Calculated properties

Q: What does derived from Berry phases for the Born charges (r2SCAN) give for MgInCrS4 (space group Imma)?
A: The mean Born charge of In is 3.29 e.